Cu2MgSiSSe3 in No. 8, +1.6% (001) biaxial strain
functional: HSE06
computed smallest direct gap: 2.151 eV
hole mass (harmonic mean over directions): 0.505 m_e
energy relative to the unstrained cell: 2.682 meV/atom
mean in-plane stress, positive in tension: 1.237 GPa

C14N2H6SeO in No. 1
functional: r2SCAN+D3(BJ)
energy of formation: -0.02 eV/atom

ReWZr2S8 in P3m1
functional: r2SCAN-L
remark: doubtful: it includes the strain energy of another functional's geometry
energy of formation: -1.02 eV/atom

Na2H4GaO4Cl in No. 129
functional: MACE-MPA-0+D3(BJ) (machine-learned potential)
energy of formation: -1.65 eV/atom

WTa6Si in No. 200
functional: PBEsol
lowest optical phonon at the zone centre (negative if imaginary): 99.37 cm⁻¹

Al12W2NbTi in No. 47, under uniaxial strain of +1.5% in the [100] direction
functional: r²SCAN
lattice constant a: 3.861 Å
lattice constant b: 7.570 Å
lattice constant c: 8.382 Å
density: 5.641 g/cm³
mean distance to the nearest neighbour: 2.697 Å
shortest distance from Al to its first shell of neighbours: 2.682 Å

titanium monoselenide in No. 187
functional: PBEsol
density of states within about 0.2 eV of the Fermi level: 0.214 states/eV per atom
mean Fermi velocity: 2.294 10⁵ m/s
shear modulus (Hill average): 90.72 GPa
Young's modulus (Hill average): 220.7 GPa
elastic constant C11: 200.2 GPa
elastic constant C12: 71.03 GPa

VMn3 in Pm-3m
functional: LDA
density of states within about 0.2 eV of the Fermi level: 1.514 states/eV per atom
mean Fermi velocity: 3.581 10⁵ m/s

TiNi6Ga in P4/mmm, +5.4% shear strain between [100] and [001]
functional: HSE12s
density of states within about 0.2 eV of the Fermi level: 0.438 states/eV per atom
energy relative to the unstrained cell: 12.68 meV/atom
shear stress: 6.827 GPa

In4AuAgYb2 in No. 38, under uniaxial strain of +1.5% in the [010] direction
functional: PBEsol
remark: doubtful: the average over energy may be far from the value at the Fermi level itself, and can even change the other way
density of states within about 0.2 eV of the Fermi level: 2.301 states/eV per atom

In5RhLu in No. 123
functional: r²SCAN
energy of formation: -0.47 eV/atom

BaBiCuSe3 in Cmcm
functional: MACE-MPA-0 (machine-learned potential)
energy of formation: -0.90 eV/atom

ordered Sc2P0.5As0.5Bi in No. 10
functional: r²SCAN
volume: 23.2 Å³/atom

PtSnHfSe6 in No. 146, 3 GPa
functional: HSE06+D3
change in volume: -9.525 %

Hg6TeS5 in No. 157
functional: HSE06
computed smallest direct gap: 0.306 eV
hole mass (harmonic mean over directions): 0.096 m_e

AgAu8 in No. 139
functional: r²SCAN
density of states within about 0.2 eV of the Fermi level: 0.256 states/eV per atom

B2NSb, sheet
functional: SevenNet-0 (machine-learned potential)
remark: doubtful: it relaxed to a cell whose proportions differ from the given one's by over 8%; without LO-TO splitting
top optical phonon: 1143 cm-1

SnZrNi2O6 in No. 146, ferromagnetic configuration
functional: PBEsol
volume: 11.0 Å³/atom

Al5Ru2Ta in No. 139, 6 GPa
functional: rev-vdW-DF2
density of states within about 0.2 eV of the Fermi level: 0.626 states/eV per atom

RuFe6Ge in No. 123
functional: PBEsol
density of states within about 0.2 eV of the Fermi level: 1.014 states/eV per atom
spin polarisation near the Fermi level: 0.37 %
largest spin moment on one atom: 2.378 μB

Sr2Se3 in No. 2
functional: r2SCANh
computed band gap: 1.93 eV

InCoCa in No. 62
functional: HSE06
density of states within about 0.4 eV of the Fermi level: 0.605 states/eV per atom

Zn3Hg2MgTe6 in No. 25
functional: PBEsol
hole mass (harmonic mean over directions): 0.142 m_e

ordered Sc0.25In0.25Al0.5N in No. 12
functional: r²SCAN
shear modulus (Hill average): 150.9 GPa
Young's modulus (Hill average): 371.8 GPa
Poisson's ratio (Hill average): 0.232
longitudinal speed of sound in a polycrystal: 8.843 km/s
transverse speed of sound in a polycrystal: 5.228 km/s

LaYO3 in R-3, at 3 GPa
functional: HSE06
lattice constant a: 5.935 Å
lattice constant c: 15.30 Å
density: 5.886 g/cm³
mean distance to the nearest neighbour: 2.258 Å
shortest distance from O to its first shell of neighbours: 2.236 Å
longest distance from O to its first shell of neighbours: 2.511 Å

MoNb4Si3C8 in No. 156
functional: PBEsol
density of states within about 0.4 eV of the Fermi level: 0.458 states/eV per atom

AuNiPd6 in No. 123, alternating spin-up and spin-down (001) planes
functional: r²SCAN
density of states within about 0.4 eV of the Fermi level: 1.166 states/eV per atom
largest spin moment on one atom: 1.085 μB
energy relative to the ferromagnetic start: 13.26 meV per Ni atom

Mg3Hg2SeTe4 in R3m, +2% biaxial strain in the (0001) plane
functional: PBEsol
hole mass (harmonic mean over directions): 0.118 m_e
energy relative to the unstrained cell: 5.671 meV/atom
mean in-plane stress, positive in tension: 1.391 GPa

Ni2Sc2Ge3 in No. 63, -1% (001) biaxial strain
functional: r²SCAN
volume: 15.5 Å³/atom

PdPt2La3Mg3 in No. 189, -1% (0001) biaxial strain
functional: MS1
volume: 23.1 Å³/atom

Zr2MgN in No. 12
functional: HSE06
density of states within about 0.2 eV of the Fermi level: 0.446 states/eV per atom
mean Fermi velocity: 4.152 10⁵ m/s

Mo8Nb2Ta in No. 12, -1% (001) biaxial strain
functional: r2SCAN+SOC
density of states within about 0.4 eV of the Fermi level: 0.486 states/eV per atom